First-principles data

InGaZnO<sub>4</sub> in a low-density amorphous state at 5.53 g/cm³, Ga atom (bonded to 4 O at 1.83 to 1.90 Å) (the 2nd highest in coupling of 4 such), defect-free, melt-quenched sample 2 by r²SCAN with semicore states (remark: such values missed their lab check; a learned potential made the glass) → ⁷¹Ga QCC (C_Q) 21.7 MHz